{"formula": "Zn(iPr)2 adsorbed on α-cristobalite SiO2(101) with 4.9 single silanols per nm²", "case": "molecular adsorption, coverage 0.61 nm⁻²", "xc": "r2SCAN+rVV10", "closest nonbonded contact between adsorbate Zn and surface O [Å]": 3.00}
{"formula": "the gas-phase reaction HN(CH3)2 + Si(O)(OSiH3)3 → CH3NHCH2 + Si(OH)(OSiH3)3", "case": "second reactant: a molecular model of a non-bridging oxygen, which is an Si-O radical; surface modeled: silica", "xc": "CCSD(T)//ωB97X-D3(BJ)", "remark": "not checked against measurements", "heat of reaction ΔH at 298 K [kJ/mol]": -128.9}